DFT results

Compound, Symmetry, Method, E_form [eV atom⁻¹]
sodium tantalum niobium selenide (NaTaNbSe4), #156, vdW-DF-cx, -0.92